Computed values

When Te7O6F30 in P-1 is calculated with r2SCAN+rVV10, the E_f is -2.0 eV atom⁻¹.
When Mo1 Pd6 Zn1 in P4/mmm, tetragonal is calculated with DFT-r2SCAN, the d ln M/d ln V is 3.12 and the inverse volume compressibility is 192 GPa.